{"compound": "SrPt2Zn3", "space_group": "P6/mmm", "system": "+2.25% shear strain between [11-20] and [1-100]", "method": "r²SCAN+SOC", "density of electronic states g(E) within roughly 0.2 eV on either side of the Fermi level [states/eV per atom]": 0.339, "strain energy [meV per atom]": 1.215, "σ_shear [GPa]": 0.929}
{"compound": "Ba2IrCu intermetallic", "space_group": "R3m", "method": "r2SCAN", "density of electronic states g(E) within roughly 0.2 eV on either side of the Fermi level [states/eV per atom]": 0.502}